ZrRuSi4 [Amm2]
functional: DFT (PBE)
remark: doubtful: it includes the strain energy of another functional's geometry
heat of formation: -0.4 eV per atom

Tl2Cd2Cl3I3 [P-4m2]
functional: PET-OMat-S (machine-learned potential)
heat of formation: -0.9 eV per atom

CuCo3 [Cmmm]
functional: DFT (PBE)
heat of formation: 0.1 eV per atom

Ir3Ag3Sb2 [P4mm]
functional: DFT (PBEsol)
heat of formation: 0.2 eV per atom